Simulation summary

O vacancy with added S near the interface of orthorhombic Hf₀.₅Zr₀.₅O₂(100) on amorphous SiO₂, depth into orthorhombic Hf₀.₅Zr₀.₅O₂ from interface 1: 0.3 Å by TASK (remark: one site in one model; the passivant doesn't stay bonded at the defect; includes a wider rearrangement of the stack; its depth differs with its charge; the same calculation in HSE06 missed its lab check) → ε(+6/+5) − E_VBM (orthorhombic Hf₀.₅Zr₀.₅O₂) 0.25 eV